Calculated properties

r²SCAN+rVV10 gives the reaction Zn-O-H* + HfCl4 → Zn-O-HfCl3* + HCl (next cycle's ligand exchange; following O-H* + ZnMe2 → O-ZnMe* + CH4 and then O-ZnMe* + H2O → O-Zn(OH)* + CH4; the grafted Zn is bonded to one O and one OH of the surface) on alpha-cristobalite SiO2 (101) surface, single silanol coverage 4.9 /nm² (1.63 nm² surface cell) a d(H–Cl) at the TS (bond formed) of 1.54 Å, a d(Hf–O) at the TS (bond formed) of 1.92 Å, a transition-state interatomic distance of the O–H bond broken in the reaction of 1.23 Å, a transition-state interatomic distance of the Hf–Cl bond broken in the reaction of 3.62 Å and a lower bound on the imaginary frequency of the transition state of 193 cm⁻¹.

r²SCAN+rVV10 gives the reaction Si-H* + Si2Cl6 → Si-Si(SiCl3)Cl2* + HCl (ligand exchange on a hydrogen-ended surface; SiCl3 = trichlorosilyl) on H-passivated Si(100)-(2×1), each dimer atom bonded to one H (1.18 nm² surface cell) a d(H–Cl) at the TS (bond formed) of 1.87 Å, a transition-state interatomic distance of the Si–Si bond made in the reaction of 2.73 Å, a transition-state interatomic distance of the Si–H bond broken in the reaction of 1.74 Å, a transition-state interatomic distance of the Si–Cl bond broken in the reaction of 2.92 Å and a lower bound on the imaginary frequency of the transition state of 536 cm⁻¹.

r²SCAN+rVV10 predicts that the reaction Ge-H* + SiH2Cl2 → Ge-SiH2Cl* + HCl on Si0.5Ge0.5(100)-(2×1), with one H on each dimer atom (1.22 nm² cell) (remark: one random arrangement of the alloy) has a d_TS(H–Cl) of the bond formed in the reaction of 1.87 Å, a d_TS(Si–Ge) of the bond formed in the reaction of 2.73 Å, a Ge–H separation at the saddle point for the bond that breaks of 1.80 Å, a Si–Cl separation at the saddle point for the bond that breaks of 2.77 Å and a lower bound on the imaginary frequency of the transition state of 533 cm⁻¹.